Simulation summary

Ba2SnTe3 (space group C2/c), (001) surface, 9.0 Å film by WC → calculated E_gap 1.8 eV
iron gallium germanide Fe6GaGe (space group Fm-3m) by vdW-DF-cx → N(E) within ~0.4 eV of EF 0.705 states/eV per atom, spin polarisation in the vicinity of the Fermi level -42.91 %, highest spin moment of any atom 2.240 μB